According to DFT-PBEsol, TaNi2Al3 (P4/mmm) has a ΔE_f of -0.54 eV/atom. According to optB86b-vdW, an isolated sheet of VPdTe4 (Cm) (1-layer slab) (remark: doubtful: it includes the strain energy of another functional's geometry) has a ΔE_f of -0.15 eV/atom. According to vdW-DF2, Ag3CuIn (Pnma) (remark: doubtful: it includes the strain energy of another functional's geometry) has a ΔE_f of 0.17 eV/atom. At the TM level, Na2ScSbS4 (P2/m) shows a ΔE_f of -1.31 eV/atom.